crystal	space group	case	theory	remark	result
orthorhombic Al₂Ga₄PAs₅	Pmm2	-	GFN1-xTB (tight binding)	-	Voigt–Reuss–Hill shear modulus 29.50 GPa; VRH-averaged elastic modulus E 75.65 GPa; max. Γ phonon freq. (computed cell) 375.3 cm-1; Poisson's ratio ν_H in the Hill approximation 0.282; empirically estimated Vickers hardness 4.454 GPa; longitudinal sound speed in the polycrystalline material 4.673 km/s
rhombohedral ordered Sn₀.₅Ge₀.₅	R-3m	-1% biaxial strain in the (0001) plane	GGA-PBEsol	-	volume 28.4 Å³ per atom
In4PAs3	P-4m2	-	PET-OMat-S (machine-learned potential)	-	volume 28.8 Å³ per atom
trigonal ordered Rb₀.₅K₀.₅ZnP	P-3m1	-	LDA	-	formation energy -0.42 eV/atom
Ca2GeAl	Cmcm	-	GGA-PBEsol	-	electronic DOS in a window of about ±0.2 eV centered on the Fermi energy 0.512 states/eV per atom; Voigt–Reuss–Hill shear modulus 31.50 GPa; VRH-averaged elastic modulus E 77.86 GPa; Poisson's ratio ν_H in the Hill approximation 0.236; longitudinal sound speed in the polycrystalline material 5.317 km/s; transverse wave speed c_T in a polycrystalline solid 3.126 km/s
trigonal NaAlTe₂	P-3m1	-	GGA-PBEsol	without LO-TO splitting	maximum zone-center phonon frequency (no LO-TO splitting) 317 cm-1
hexagonal K₂AuCuTe₂	P-6m2	-	GGA-PBEsol	without LO-TO splitting	maximum zone-center phonon frequency (no LO-TO splitting) 148 cm-1
Na2Ta2SeS3	P3m1	-	PET-OMat-S (machine-learned potential)	without LO-TO splitting	maximum zone-center phonon frequency (no LO-TO splitting) 367 cm-1